* RbTaP2O8 (C2/m), [001] axis strained uniaxially by +1.5%: SCAN cell volume per atom 15.8 Å³ per atom